Within GGA-PBEsol, a neutral antimony-on-ruthenium antisite defect in Ru₃Sb (ruthenium antimonide) [Pm-3m, cubic] (antimony-rich, 32 atoms/cell) is found to have a formation energy of 0.32 eV.
Lead on the antimony site in Pt₂Bi₃Sb (platinum bismuth antimonide) [R-3, rhombohedral] (site fraction 1/4) was studied in GGA-PBEsol, where its density of states within about 0.4 eV of the Fermi level equals 0.377 states/eV per atom.